Crystal	Symmetry	Case	Functional	Semilocal ionisation energy [eV]	Semilocal electron affinity [eV]
La6Ac2O10NF	P2/m	(001) surface	DFT (r2SCAN)	3.92	1.19